Calculations on gaseous Au(PMe3) (name: (trimethylphosphine)gold) with ωB97X-D3(BJ) yield a zero-point vibrational energy of 3.125 eV.
With transition-state theory on r2SCAN+rVV10, we obtain for (1-ethyl-1,4-cyclohexadiene)(ethylbenzene)ruthenium adsorbed on a full inhibitor layer of butylphosphonic acid (bound by BuPO3H2 → PC4H10O3* + ½ H2; 5.7 per nm²), less one molecule per cell, on bare Ru(0001) slab (1.57 nm² supercell, gas pressure 10 Pa) (remark: not checked against measurements; the reference layer relaxed to a lower form; with estimated vibrations) a lg θ$_{eq}$ for molecular adsorption at 250 °C, with no reactions considered of -8.5.
Calculations on the Σ59 (7-13)[11-2] symmetric tilt grain boundary in CsCl-type RuAl with r²SCAN (remark: not checked against measurements; may depend on the cell's size) yield a W$_{sep}$ (work of separation) of 3.61 J/m².
Calculations on a two-atom system of uncharged Br and Cd in free space (most stable electronic state found within the spin-unrestricted approach) with scalar-relativistic r2SCAN yield an expectation value of the S² operator with the atoms 1.3 Å apart of 0.75, an expectation value of the S² operator with the atoms 1.4 Å apart of 0.75, an expectation value of the S² operator with the atoms 1.5 Å apart of 0.75, an expectation value of the S² operator with the atoms 1.6 Å apart of 0.75, an expectation value of the S² operator with the atoms 1.8 Å apart of 0.75 and an expectation value of the S² operator with the atoms 2 Å apart of 0.75.
With r2SCAN+rVV10, we obtain for the reaction Hf* + 4 F* + 3 Ga(NMe2)3(g) → Hf vacancy + HfF(NMe2)3(g) + 3 GaF(NMe2)2(g) at a top Hf atom (originally bonded to already come out onto the surface, 6.3 Å from its site, and has 6 F) on fluorinated (-111) facet of m-HfO$_{2}$ carrying 18.3 F per square nanometre (after surface restructuring, in a cell of 1.31 nm²) (remark: this method missed its lab check on which materials etch; the surface has many rebuilt forms, and lower ones may exist; the surface is metastable, as it has a lower form) an overall reaction energy per removed atom of 4.09 eV.
With HSE06+rVV10 on r2SCAN+rVV10 geometries, we obtain for one Bi atom on free-standing monolayer h-BN with a single B vacancy whose 3 rim atoms are replaced by O (remark: the same calculation in r2SCAN+rVV10 missed its lab check) a binding energy at the global-minimum site with respect to the free atom, positive if bound of 0.20 eV, an energy at the penetration transition state, referenced to the free atom of 5.90 eV, a lowest-energy-site energy with respect to an adatom on the pristine monolayer of -0.02 eV and an energy change from an adatom on the pristine sheet to the transition state for crossing the sheet of 6.09 eV.
Calculations on the reaction SiHBr* → SiH* + Br* on Si/Ti-terminated C54-TiSi2(131) (axes a < b < c) with harmonic transition-state theory on optB88-vdW//rev-vdW-DF2 (remark: the same calculation in rev-vdW-DF2 missed its lab check on barriers) yield a base-10 logarithm of the forward reaction rate constant in s⁻¹ at 200 °C of 12.4, a base-10 logarithm of the forward reaction rate constant in s⁻¹ at 300 °C of 12.4, a base-10 logarithm of the forward reaction rate constant in s⁻¹ at 400 °C of 12.5 and a log10 of the backward rate constant in site⁻¹ s⁻¹ at 300 °C and unit coverages of 6.0.
Calculations on fluorine adatom on boron-precovered molybdenum (110) (23.2 × 10¹⁴ B atoms/cm²) (slab area 1.12 × 10⁻¹⁴ cm² per cell) with rev-vdW-DF2 (remark: this method missed its lab check on clean surfaces) yield an energy of adsorption (negative = exothermic) of -5.07 eV and a change in adsorption energy relative to the clean surface (positive = weaker binding) of 0.12 eV.